Simulation summary

rev-vdW-DF2//r2SCAN+rVV10 run on bare Mo(110) surface, reaction Mo(CO)6 → Mo(CO)5* + CO* at a full inhibitor layer of pivalic acid (bound by tBuCOOH → C5H9O* + O* + ½ H2; 2.6 per nm²), less one molecule per cell,, 1.54 nm² surface unit cell (remark: not checked against measurements) finished: apparent activation energy relative to the separated reactants = -2.53 eV, inhibitor-induced shift in transition-state energy (inhibited minus uninhibited surface, each at its best site) = 2.09 eV, energy of the adsorbed products relative to the separated reactants = -3.42 eV
rev-vdW-DF2//r2SCAN+rVV10 run on hydroxylated monoclinic ZrO2(-111) with 4.5 bridging OH nm⁻², reaction [C4H8O]H* + HfCl4 → [C4H8O]HfCl3* + HCl at a full inhibitor layer of butanal (bound by butanal + H* → C4H9O*; 3.0 per nm²), 1.33 nm² surface unit cell (remark: not checked against measurements; an unconfirmed saddle) finished: apparent activation energy relative to the separated reactants = -0.91 eV, activation energy Ea referenced to the adsorbed state = 0.24 eV